Simulation summary

NbSbF10 (P-1, triclinic), holes | r2SCAN + SOC (remark: The holes are so heavy that they may hop rather than move in bands, which the calculation assumes) | S at carrier concentration 1e+18 cm⁻³ and T = 300 K 778 μV/K | S at carrier concentration 1e+19 cm⁻³ and T = 300 K 580 μV/K | S at carrier concentration 1e+20 cm⁻³ and T = 300 K 381 μV/K | S at carrier concentration 1e+21 cm⁻³ and T = 300 K 182 μV/K
Ag2B2SeS3 (C2, monoclinic), at 600 K | DFT-r2SCAN | heat-carrier mean free path (median) 1.3 nm | median group velocity of heat-carrying phonons 1.7 km/s | κ-weighted median phonon relaxation time 1.2 ps
VO3 (C2/m, monoclinic) | r2SCAN+rVV10 and HSE06 | optical dielectric constant 3.69 | ionic permittivity 9.19 | real part of the refractive index 1.92 | refractive index anisotropy (Δn) 0.462 | sub-bandgap reflectance 0.099 | electronic dipole polarizability 6.14 Å³ per formula unit
olivine-type magnesium thioaluminate | DFT-r2SCAN | mean vibrational wavenumber of the Mg sublattice 222 1/cm | mean vibrational wavenumber of the Al sublattice 306 1/cm | mean vibrational wavenumber of the S sublattice 262 1/cm